When a chromium substitutional on silicon in 4H-silicon carbide (most favourable atomic arrangement for each defect charge) is calculated with DD-r2SCAN (remark: not checked against measurements), the charge-state +1 relaxation volume, Fermi level pinned to the valence band edge is 1.2 Å³, the relaxation volume in charge state +1 with the Fermi level at the conduction band minimum is 1.7 Å³, the slope of defect formation energy vs. (001) biaxial tensile strain, charge state +1, Fermi level at VBM is -69 meV/%, the rate of change of the formation energy with uniaxial-stress tensile strain along [100], q = +1, Fermi energy at the valence band edge, lowest value over orientations is -31 meV/% and the strain coefficient of the formation energy (tension positive) for uniaxial loading along [100] with free lateral relaxation, most positive over orientations, charge +1, Fermi level at E$_V$ is -20 meV/%.

We ran r2SCAN on r2SCAN+rVV10 geometries on a surface Si atom (bonded to 4 N; 3.6 Å below the adsorbate-free surface's top heavy atom) beside intact adsorbed Mo(NMe2)4 on non-crystalline Si$_3$N$_4$ functionalized with NH$_2$ at 4.3 groups/nm² and NH at 4.3 groups/nm² (surface coverage 0.86 nm⁻²) (remark: one small patch, and a learned potential made the glass; the surface is metastable, as it has a lower form; partly dissociated, with a bond stretched by over 18%; a bond of the surface opens) and found that its net Bader charge of the silicon atom in the ground state is 3.06 e and its Bader charge of Si with the core hole (hole charge included) is 2.97 e.

We ran RPA+rSE@PBEsol//r2SCAN+rVV10 on pyridine adsorbed on bare α-quartz SiO2(0001), closed by siloxane bridges (non-dissociative adsorption, θ = 0.70 nm⁻²) (remark: not checked against measurements) and found that its adsorption energy E$_{ads}$ (negative = exothermic) is -0.33 eV.

We ran r2SCAN with semicore states on an O atom (bonded to 4 In at 2.11 to 2.56 Å) in low-density amorphous structure of InGaZnO$_4$ at 5.53 grams per cubic centimetre (defect-free quenched configuration #5) (remark: such values missed their lab check; a learned potential made the glass) and found that its oxygen-17 quadrupolar coupling C_Q is 2.19 MHz.

We ran r2SCAN on HSE06 geometries on a vacancy of O in alpha-Al2O3 (space group R-3c) (charge +1, spin 1/2, about C2 symmetry, nucleus: O with 4 Al at 1.83 to 2.02 Å, 3.48 Å from the atom with the most spin, mean of 2 alike) (remark: in a test radical the isotropic part was over 25% off the all-electron value) and found that its ¹⁷O isotropic hyperfine coupling constant is -12.3 MHz and its anisotropic part b of the ¹⁷O hyperfine interaction (A∥ = a$_{iso}$ + 2b) is -2.73 MHz.

We ran RPBE//rev-vdW-DF2 on the splitting of cyclo[CH(SiI$_3$)CHCHCHCH] into cyclo[CH(SiI$_2$)CHCHCHCH] and atomic iodine on silicon-terminated PtSi(011) (all species adsorbed, axes b < a < c) (remark: not checked against measurements) and found that its reaction energy at infinite separation of the adsorbed species is -0.71 eV.

When the reaction Ru(C2H5)Cp(CO)2* → RuCp(CO)2* + C2H5* on Ru(0001) precovered with 3.1 C2H5 per nm² (surface cell area 1.59 nm²) is calculated with RPBE//rev-vdW-DF2 (remark: the barrier may be too high, as the path starts above the reactants' lowest state; the reactant is unbound in this method, so this means little), the reaction barrier measured from the adsorbed reactant is 0.91 eV.

When MoCl$_3$/Mo(110) is calculated with rev-vdW-DF2 (remark: some starts fell apart, so it may be short-lived), the shortest bond from adsorbate Mo to surface Mo is 2.41 Å, the minimum bond length from adsorbed-species chlorine to surface molybdenum is 2.50 Å and the longest molybdenum-chlorine bond length in the adsorbate is 2.52 Å.

When the copper–zirconium neutral-atom pair in isolation (lowest electronic state found, relative to the separated-atom limit) is calculated with scalar-relativistic CCSD(T) (remark: not checked against measurements), the interatomic potential energy U(r) at r = 0.35 Å is 5045.6 eV, the interatomic potential energy U(r) at r = 0.4 Å is 3519.6 eV, the interatomic potential energy U(r) at r = 0.45 Å is 2506.0 eV, the interatomic potential energy U(r) at r = 0.5 Å is 1830.8 eV, the interatomic potential energy U(r) at r = 0.6 Å is 1022.7 eV and the interatomic potential energy U(r) at r = 0.7 Å is 552.4 eV.

We ran r²SCAN on an O atom (bonded to 2 In and 1 Ga; to 2 In and 2 Ga without the defect; 2.52 Å from the defect) at an O vacancy (charge +2; the missing O was bonded to 1 In and 2 Ga; nearest metals Ga at 1.7 Å, Ga at 1.9 Å, In at 2.2 Å, In at 3.2 Å and Ga at 3.5 Å) in amorphous In-Ga-O with In:Ga = 1:2 (remark: such values missed their lab check; a learned potential made the glass) and found that its oxygen-17 quadrupolar coupling C_Q is 3.94 MHz and its asymmetry parameter η of the electric field gradient tensor is 0.58.

We ran PBEsol on TiPt$_8$ (space group I4/mmm) (remark: not checked against measurements) and found that its resistivity–mean free path product for transport along a, constant-λ approximation is 7.65 ×10⁻¹⁶ Ω m², its ρ₀λ product along c (constant mean free path approximation) is 6.83 ×10⁻¹⁶ Ω m² and its direction-averaged ρ₀λ product (constant mean free path approximation) is 7.36 ×10⁻¹⁶ Ω m².

When the gas-phase ligand exchange MoO2Cl2 + Si2H6 → MoH(O)2Cl + SiH3SiH2Cl is calculated with r2SCAN-D4//ωB97X-D3(BJ) (remark: not checked against measurements), the enthalpy of reaction at 298 K is 54.4 kJ/mol.